First-principles data

Compound & Space group & System & Theory & Remark & Result \\
\hline
Sr$_3$O(CO$_4$) & I4/mcm, no. 140 & fluorine substituting for oxygen ($\mathrm{F_{O}}$), Wyck. 4c, x/a = 0, y/b = 0, z/c = 0 & r2SCAN with HSE06 band edges & further charges may be stable & unpaired electron count at charge +1 0.00; unpaired electron count at charge 0 1 \\
Ag$_2$ZnGeSe$_4$ & I$\bar{4}$, no. 82 & antimony substituting for germanium ($\mathrm{Sb_{Ge}}$) & r2SCAN with HSE06 band edges & - & unpaired electron count at charge +1 0.00; unpaired electron count at charge 0 1; unpaired electron count at charge -1 0.00 \\
Sr2ScSbO6 & P21/c & Si on Sb's site & r2SCAN with HSE06 band edges & further charges may be stable & unpaired electron count at charge 0 1; unpaired electron count at charge -1 0.00 \\
CdGaON & Pca2$_1$, no. 29 & nitrogen on the oxygen site ($\mathrm{N_{O}}$) & r2SCAN with HSE06 band edges & - & unpaired electron count at charge 0 1; unpaired electron count at charge -1 0.00 \\
Na$_2$PdO$_2$ & Immm, no. 71 & hydrogen interstitial defect ($\mathrm{H_{i}}$) & r2SCAN with HSE06 band edges & - & unpaired electron count at charge +1 0.00; unpaired electron count at charge 0 1; unpaired electron count at charge -1 0.00 \\
SrZn$_2$(AsO$_4$)$_2$ & P2$_1$/c, no. 14 & strontium-site vacancy ($\mathrm{V_{Sr}}$) & r2SCAN with HSE06 band edges & further charges may be stable & unpaired electron count at charge +2 0.00; unpaired electron count at charge 0 0.00; unpaired electron count at charge -1 1; unpaired electron count at charge -2 0.00 \\
Mg$_2$GeSe$_4$ & Pnma, no. 62 & magnesium-site vacancy ($\mathrm{V_{Mg}}$), Wyck. 4c, x/a = 0.23, y/b = 0.25, z/c = 0.5 & r2SCAN with HSE06 band edges & further charges may be stable & unpaired electron count at charge +2 0.00; unpaired electron count at charge +1 1; unpaired electron count at charge 0 0.00; unpaired electron count at charge -1 1; unpaired electron count at charge -2 0.00 \\
Cu2InAlTe4 & I-4 & In vacancy & r2SCAN+rVV10 with HSE06 band edges & further charges may be stable & unpaired electron count at charge -1 0.00; unpaired electron count at charge -2 1; unpaired electron count at charge -3 0.00 \\
Sn(SO3)2 & P21/c & interstitial Sn & r2SCAN with HSE06 band edges & further charges may be stable & unpaired electron count at charge +4 0.00; unpaired electron count at charge +3 1; unpaired electron count at charge +2 0.00; unpaired electron count at charge 0 0.00 \\
rock-salt PbTe & Fm-3m & Te on Pb's site & r2SCAN+rVV10 with HSE06 band edges & further charges may be stable & unpaired electron count at charge +2 0.00; unpaired electron count at charge +1 1; unpaired electron count at charge -2 0.00 \\
BaSr$_2$MgSi$_2$O$_8$ & P$\bar{3}$m1, no. 164 & barium-site vacancy ($\mathrm{V_{Ba}}$) & r2SCAN with HSE06 band edges & further charges may be stable & unpaired electron count at charge -1 1; unpaired electron count at charge -2 0.00 \\
ordered Ge$_{0.25}$Si$_{0.75}$O$_2$ & P3$_2$21, no. 154 & aluminum substituting for silicon ($\mathrm{Al_{Si}}$), Wyck. 6c, x/a = 0.23, y/b = 0.5, z/c = 0.68 & r2SCAN with HSE06 band edges & further charges may be stable & unpaired electron count at charge 0 1; unpaired electron count at charge -1 0.00 \\
GaN (gallium nitride) & - & gallium self-interstitial ($\mathrm{Ga_{i}}$) & r2SCAN with HSE06 band edges & further charges may be stable & unpaired electron count at charge +3 0.00; unpaired electron count at charge +2 1; unpaired electron count at charge +1 0.00 \\
ordered MgSe$_{0.5}$S$_{0.5}$ & R$\bar{3}$m, no. 166 & nitrogen substituting for sulfur ($\mathrm{N_{S}}$) & r2SCAN with HSE06 band edges & further charges may be stable & unpaired electron count at charge 0 1; unpaired electron count at charge -1 0.00 \\
Cu$_3$P$_4$S$_3$Br$_3$ & Pnma, no. 62 & selenium substituting for bromine ($\mathrm{Se_{Br}}$), crystallographic site 8d, x/a = 0.2, y/b = 0.05, z/c = 0.84 & r2SCAN with HSE06 band edges & further charges may be stable & unpaired electron count at charge 0 1; unpaired electron count at charge -1 0.00 \\
La$_2$O$_2$Te (lanthanum oxytelluride) & I4/mmm, no. 139 & oxygen on the tellurium site ($\mathrm{O_{Te}}$) & r2SCAN with HSE06 band edges & - & unpaired electron count at charge +2 0.00; unpaired electron count at charge 0 0.00; unpaired electron count at charge -1 1 \\